| Crystal | Symmetry | System | Functional | Cell spin magnetic moment [Bohr magnetons] | Largest single-site spin moment (m_max) [Bohr magnetons] |
|---|---|---|---|---|---|
| In4Ga2P3As3 | Cm | neutral antisite P on the Ga sublattice (P_Ga) (next to 1 As and 3 P), 36-atom host supercell | DFT (r2SCAN) | 0.000 | 0.000 |
| ordered Sc0.5Al0.5N | P3m1 | Se substituting for N (Se_N) (site 2 of 6), substitution level 1/18 | DFT (r2SCAN) | 1 | 0.133 |
| wurtzite GaN | - | Si substituting for N (Si_N), substitution level 1/18 | mBJ | 1 | 0.216 |
| SnSiO4 | Cmmm | N substituting for O (4-fold site), 6.25% N | DFT-PBEsol | 1 | 0.608 |